DFT results

At the DFT-r2SCAN level, CuAl5 [C2/m] shows a mean distance from the Cu site to its 12 nearest neighbours of 2.770 Å. At the DFT-r2SCAN level, Cu$_5$Sn [C2, #5] shows a mean distance from the Cu site to its 12 nearest neighbours of 2.648 Å. According to DFT-r2SCAN, Au$_2$Cu [C2/m, #12] has a mean distance from the Cu site to its 12 nearest neighbours of 2.799 Å. At the DFT-PBEsol level, Cu$_3$Hg$_2$ [C2/m, #12] shows a mean distance from the Cu site to its 12 nearest neighbours of 2.767 Å.